[optPBE-vdW] InSnBr3 [R-3], (10-10) surface, 8.9 Å film: conduction band minimum below the vacuum level = 3.28 eV
[SCAN+rVV10] KAuCdS2 [P2/c], (010) surface, 10.7 Å film: conduction band minimum below the vacuum level = 2.66 eV